First-principles data

Formula & Space group & Case & Functional & Remark & γ_surf [J m⁻²] \\
\hline
indium aluminum selenide (InAlSe3) & P61 & (0001) surface & r²SCAN+rVV10 & may be polar & 0.50 \\
Fe2GeSi & P4/mmm & (110) surface, spin-paired calculation & DFT (r2SCAN) & - & 1.39 \\
L11 silver antimony ditelluride & - & (11-23) surface & r²SCAN+rVV10 & perhaps lowered by a distortion & 0.46 \\
SrLa2O4 & Cmce & (001) surface & DFT (r2SCAN) & perhaps lowered by a distortion & 0.44 \\